{"compound": "Hf₄VC₅ (hafnium vanadium carbide)", "system": "(001)-oriented slab, approximately 11 Å thick, {100} in cubic notation, with silicon replacing the outermost carbon", "method": "GGA-PBEsol", "mean distance to the nearest neighbour [Å]": 2.259, "height between the outermost atoms [Å]": 11.61, "distance from a replaced site to the nearest atom of the rest of the film [Å]": 2.678}
{"compound": "intermetallic Mo₃Co", "space_group": "Pm-3n, cubic", "method": "r²SCAN", "formation energy [eV per atom]": 0.11}